crystal; space group; system; lab value; functional; remark; result
Ga₂Al₂GeO₈; C2/m; -; -; DFT (PBE); -; computed min. direct gap 2.833 eV
cubic double perovskite Sr₂MnMoO₆; -; -; -; r2SCAN meta-GGA; -; ΔEf -2.7 eV per atom
WZ AlAs; -; uniaxial strain ∥ [112̄0]: -3.6%, transverse dimensions constant; unstrained AlAs (F-43m): band gap 2.16 eV (298 K); r2SCAN+D4; -; computed bandgap energy 1.9 eV
NaYF₄; R3̄m; uniaxial strain ∥ [0001]: +1.5%, transverse dimensions constant; -; DFT (PBE); -; "E_strained − E_unstrained 0.374 meV per atom; uniaxial stress σ (positive in tension) 0.896 GPa"
ordered Mg₀.₅Cd₀.₅Ga₂O₄; F4̄3m; -; -; SevenNet-0+D3(BJ) (machine-learned potential); -; "isotropic shear modulus μ (Hill approximation) 55.88 GPa; isotropic Young's modulus in the Voigt–Reuss–Hill (VRH) scheme 151.1 GPa; elastic constant C11 210.3 GPa; elastic constant C12 149.5 GPa; elastic constant C44 83.97 GPa; ν_VRH 0.352"
CaAl₂SnO₆; R32; -; -; rigid-ion Morse (force field); -; V/N 10 Å³ per atom
LuScAl₂O₆; P2₁/c; -; -; PW91; doubtful: it includes the strain energy of another functional's geometry; ΔEf -3.2 eV per atom
ordered Cd₀.₅Zn₀.₅O; P3m1; uniaxially strained by -3% along [0001]; -; WC; without LO-TO splitting; highest optical phonon frequency at Γ 546 cm-1
NiBr₂; -; atomically thin sheet, uniaxial ΔL/L0 = +2% along the in-plane direction orthogonal to a shortest lattice vector; -; PET-OMat-S (machine-learned potential); -; "E_strained − E_unstrained 2.150 meV per atom; uniaxial stress as force per unit width (positive for tension) 0.861 N/m"
In₅AlN₃As₃; Cm; -; -; SevenNet-0 (machine-learned potential); -; ΔEf -0.1 eV per atom
tetragonal SrTiO3; I4/mcm; -1.2% biaxial strain in the (001) plane; -; DFT (PBE); -; perpendicular strain ε⊥ along the (001) normal 0.898 %
ordered ZnSe₀.₅Te₀.₅; R3̄m; -; -; PET-MAD-S 1.6 (machine-learned potential); -; ΔEf -0.4 eV per atom
ordered AgAl₀.₅In₀.₅Te₂; I4̄; under biaxial strain of +0.8% in the (001) plane; -; PET-MAD-S 1.6 (machine-learned potential); -; "E_strained − E_unstrained 0.511 meV per atom; average in-plane stress (tensile positive) 0.318 GPa"
Sr₂TaHfO₆; P4/mmm; under 5 GPa; -; DFT-LDA; -; density of states within about 0.2 eV of the Fermi energy 0.198 states/eV per atom
W₂Ta; P3̄m1; -; -; PET-OMat-S (machine-learned potential); without LO-TO splitting; highest optical phonon frequency at Γ 183 cm-1
H2FeO2; -; sheet; -; HSE06 hybrid DFT; -; computed bandgap energy 1.4 eV